{"compound": "InAl5N6 (indium aluminum nitride)", "space_group": "Cm, monoclinic", "system": "V_Al⁰ defect (site 1 of 5), 36 atoms per supercell, pure elements as reference", "method": "BLYP", "remark": "doubtful: it includes the strain energy of another functional's geometry", "defect formation energy [eV]": 8.95}
{"compound": "C11b Hf2Cu", "system": "Cu_Hf⁰ defect, (001) biaxial strain ε = -1%, 27-atom cell, Cu-rich limit", "method": "PBEsol", "defect formation energy [eV]": 1.09}
{"compound": "C15 ZrMo2", "space_group": "Fd-3m, cubic", "system": "V_Zr⁰ defect, 24-atom simulation cell, Mo-rich chemical potentials", "method": "PET-OMAD-S (machine-learned potential)", "defect formation energy [eV]": 4.48}
{"compound": "CuPt-ordered InGaP2", "space_group": "R3m", "system": "neutral In vacancy, 28-atom cell, from the pure elements", "method": "LAK", "remark": "doubtful: it includes the strain energy of another functional's geometry", "defect formation energy [eV]": 4.40}
{"compound": "Hf2Zr2C3", "space_group": "R3m", "system": "neutral Hf vacancy (site 1 of 2), 28-atom cell, from the pure elements", "method": "PBE", "remark": "doubtful: it includes the strain energy of another functional's geometry", "defect formation energy [eV]": 7.77}
{"compound": "WGeSi", "space_group": "I4mm, tetragonal", "system": "B_i⁰ defect, 27 atoms per supercell, pure elements as reference", "method": "PBE", "remark": "doubtful: it includes the strain energy of another functional's geometry", "defect formation energy [eV]": 3.58}
{"compound": "Al2Se3 (aluminum selenide)", "space_group": "Cc, monoclinic", "system": "V_Se⁰ defect (site 3 of 3), 30-atom simulation cell, Se-rich chemical potentials", "method": "r²SCAN", "defect formation energy [eV]": 2.77}
{"compound": "B5N2P2As", "space_group": "Cm, monoclinic", "system": "V_As⁰ defect, 40 atoms per supercell, pure elements as reference", "method": "PBE+D3(BJ)", "remark": "doubtful: it includes the strain energy of another functional's geometry", "defect formation energy [eV]": 3.12}
{"compound": "GaAlAs2 (gallium aluminum arsenide)", "space_group": "Cm, monoclinic", "system": "V_As⁰ defect (site 1 of 8), 32 atoms per supercell, pure elements as reference", "method": "PBE+D3(BJ)", "remark": "doubtful: it includes the strain energy of another functional's geometry", "defect formation energy [eV]": 3.24}
{"compound": "TiS3", "space_group": "P21/m", "system": "neutral Ti vacancy, under -1% of biaxial strain in the (001) plane, 32-atom cell, Ti-rich", "method": "PBE+D3(BJ)", "defect formation energy [eV]": 6.75}
{"compound": "ZrTi3Si8 (zirconium titanium silicide)", "space_group": "Amm2, orthorhombic", "system": "V_Si⁰ defect (next to 6 Si, 4 Ti and 2 Zr), 36 atoms per supercell, pure elements as reference", "method": "r²SCAN", "defect formation energy [eV]": 0.89}
{"compound": "InAlN2 (indium aluminum nitride)", "space_group": "I-42d, tetragonal", "system": "V_In⁰ defect, 32 atoms per supercell, pure elements as reference", "method": "MACE-MPA-0 (machine-learned potential)", "defect formation energy [eV]": 5.41}
{"compound": "ZrS2 (zirconium sulfide)", "space_group": "P21/c, monoclinic", "system": "Zr_i⁰ defect, 24-atom simulation cell, S-rich chemical potentials", "method": "vdW-DF2", "remark": "doubtful: it includes the strain energy of another functional's geometry", "defect formation energy [eV]": 5.67}
{"compound": "GaAl2As3 (gallium aluminum arsenide)", "space_group": "P3m1, trigonal", "system": "Ga_Al⁰ defect (site 3 of 4), 36 atoms per supercell, pure elements as reference", "method": "LDA", "remark": "doubtful: it includes the strain energy of another functional's geometry", "defect formation energy [eV]": 0.38}
{"compound": "Rb2PbCl6 (rubidium lead chloride)", "space_group": "Fm-3m, cubic", "system": "H_i⁰ defect, 36 atoms per supercell, pure elements as reference", "method": "PET-OMat-S (machine-learned potential)", "remark": "doubtful: the cell's symmetry or starting geometry may have kept it from a lower structure", "defect formation energy [eV]": 2.17}
{"compound": "Li3Sb (lithium antimonide)", "space_group": "Pm-3m, cubic", "system": "Li_Sb⁰ defect, 32-atom simulation cell, Li-rich chemical potentials", "method": "LDA", "remark": "doubtful: it includes the strain energy of another functional's geometry", "defect formation energy [eV]": -1.51}
{"compound": "intermetallic AgCu2Sn", "space_group": "Cmcm, orthorhombic", "system": "Ag_Cu⁰ defect, 32 atoms per supercell, pure elements as reference", "method": "r²SCAN", "remark": "doubtful: it includes the strain energy of another functional's geometry", "defect formation energy [eV]": 0.23}
{"compound": "PtPdSi (platinum palladium silicide)", "space_group": "Amm2, orthorhombic", "system": "Pd_Pt⁰ defect (4-fold site), 36 atoms per supercell, pure elements as reference", "method": "SevenNet-l3i5 (machine-learned potential)", "defect formation energy [eV]": 0.08}
{"compound": "T2-MgAl2C2", "system": "Mg_Al⁰ defect, 30 atoms per supercell, pure elements as reference", "method": "PET-OMat-S (machine-learned potential)", "defect formation energy [eV]": 1.77}
{"compound": "CdZn4S4Se", "space_group": "Cm", "system": "neutral Cd-on-Zn antisite (site 3 of 4), 30-atom cell, from the pure elements", "method": "LDA", "remark": "doubtful: it includes the strain energy of another functional's geometry", "defect formation energy [eV]": 0.02}
{"compound": "YRu2Si2 (yttrium ruthenium silicide)", "space_group": "I4/mmm, tetragonal", "system": "V_Ru⁰ defect, 25 atoms per supercell, pure elements as reference", "method": "PBEsol", "defect formation energy [eV]": 2.50}
{"compound": "Sn3Ge4Si5", "space_group": "P3m1, trigonal", "system": "Si_Ge⁰ defect (site 2 of 4), 36 atoms per supercell, pure elements as reference", "method": "PBE", "defect formation energy [eV]": 0.09}
{"compound": "CuAl7", "space_group": "Cmmm", "system": "neutral Cu-on-Al antisite (next to 11 Al and 1 Cu), 32-atom cell, Cu-rich", "method": "PET-OMat-S (machine-learned potential)", "defect formation energy [eV]": -0.26}
{"compound": "rock-salt YAs", "space_group": "Fm-3m, cubic", "system": "Y_i⁰ defect, 32-atom simulation cell, Y-rich chemical potentials", "method": "LDA", "remark": "doubtful: it includes the strain energy of another functional's geometry", "defect formation energy [eV]": 3.51}
{"compound": "LiNbO2", "space_group": "P63/mmc", "system": "neutral O vacancy, 32-atom cell, from the pure elements", "method": "MACE-MPA-0 (machine-learned potential)", "defect formation energy [eV]": 5.49}
{"compound": "beta-Ge3N4", "system": "V_N⁰ defect (site 1 of 2), 42-atom simulation cell, Ge-rich chemical potentials", "method": "PBE", "defect formation energy [eV]": 2.47}
{"compound": "MgCdIn4O8 (magnesium cadmium indium oxide)", "space_group": "F-43m, cubic", "system": "Mg_In⁰ defect, 28 atoms per supercell, pure elements as reference", "method": "r²SCAN", "remark": "doubtful: it includes the strain energy of another functional's geometry", "defect formation energy [eV]": 0.01}
{"compound": "LiIO3", "space_group": "P3", "system": "neutral I vacancy, 30-atom cell, from the pure elements", "method": "SevenNet-l3i5+D3(BJ) (machine-learned potential)", "defect formation energy [eV]": 6.23}
{"compound": "TaNbO5 (tantalum niobium oxide)", "space_group": "Pm, monoclinic", "system": "Nb_Ta⁰ defect, 28 atoms per supercell, pure elements as reference", "method": "PBE", "remark": "doubtful", "defect formation energy [eV]": 0.58}
{"compound": "Sc3In2AlN6", "space_group": "P4mm", "system": "neutral In vacancy (site 2 of 2), 48-atom cell, from the pure elements", "method": "r²SCAN", "defect formation energy [eV]": 4.83}
{"compound": "Tl3Br2I", "space_group": "P-6m2, hexagonal", "system": "V_Tl⁰ defect (next to 3 Br and 3 I), 24 atoms per supercell, pure elements as reference", "method": "MACE-MPA-0 (machine-learned potential)", "defect formation energy [eV]": 1.71}
{"compound": "Ga5BAs6", "space_group": "P3m1, trigonal", "system": "V_As⁰ defect (site 4 of 6), 48 atoms per supercell, pure elements as reference", "method": "MACE-MPA-0+D3(BJ) (machine-learned potential)", "defect formation energy [eV]": 1.43}